{"compound": "am-InGaZnO₄", "system": "Ga atom (with a share of the trapped electrons; neighbours O at 1.84, 1.97 and 2.02 Å; nearest metal Zn at 2.58 Å; 1.48 Å from the defect) at an O vacancy holding one H (charge -1; as H on metal; the missing O was bonded to 1 In and 2 Ga; nearest metals Ga at 1.5 Å, Zn at 1.6 Å, Zn at 2.3 Å, Ga at 2.5 Å and Ga at 3.0 Å)", "method": "r2SCAN", "remark": "not checked against measurements; a learned potential made the glass; metals trap two of the electrons, and in HSE06 such forms are almost never as stable as charge +1; without the cell's charged background, about 0.2 eV higher per unit of positive charge; with the core hole its sign may differ", "initial-state Ga 1s binding-energy shift (relative to its element's mean in the defect-free film) [eV]": -0.03, "initial-state Ga 1s binding-energy shift (relative to the same atom without the defect) [eV]": -0.10}